Calculated properties

* BN (F-43m, #216), boron recoil atom, primary knock-on atom with 4 bonds to N, initial velocity along [-1 1 0.2], 43° from head-on with a bonded neighbor, aimed 0.3 Å wide of the B atom 2.5 Å ahead, 184-atom system at 0 K: r2SCAN molecular dynamics (remark: not checked against measurements; from the kinematics of one head-on collision with a free atom) threshold Xe ion energy for any lasting displacement damage 398 eV, E_min of electrons to transfer Ed (any surviving defect) 397 keV
* AlSb (F-43m, #216), aluminum recoil atom, primary knock-on atom with 4 bonds to Sb, initial velocity along [1 1 0.17], 28° from head-on with a bonded neighbor, aimed 0.5 Å wide of the Al atom 4.3 Å ahead, 144-atom system at 0 K: r2SCAN molecular dynamics (remark: not checked against measurements; from the kinematics of one head-on collision with a free atom) threshold Xe ion energy for any lasting displacement damage 26.5 eV, E_min of electrons to transfer Ed (any surviving defect) 160 keV
* GaP (F-43m, #216), gallium recoil atom, primary knock-on atom with 4 bonds to P, initial velocity along [0.34 0.92 -1], 49° from head-on with a bonded neighbor, aimed 1.0 Å wide of the Ga atom 3.7 Å ahead, 144-atom system at 0 K: r2SCAN molecular dynamics (remark: not checked against measurements; from the kinematics of one head-on collision with a free atom) threshold Xe ion energy for any lasting displacement damage 12.6 eV, E_min of electrons to transfer Ed (any surviving defect) 284 keV
* WS2, tungsten recoil atom, 2H stacking, CN = 6 (S), 150-atom cell, 0 K, cell parameters from r2SCAN+rVV10, launched in the [-1 0.5 0.5 0.29] direction, 24° off the nearest bond, miss distance 1.0 Å from the S atom 2.2 Å in front: r2SCAN molecular dynamics (remark: not checked against measurements; from the kinematics of one head-on collision with a free atom) threshold Xe ion energy for any lasting displacement damage 20.3 eV, E_min of electrons to transfer Ed (any surviving defect) 885 keV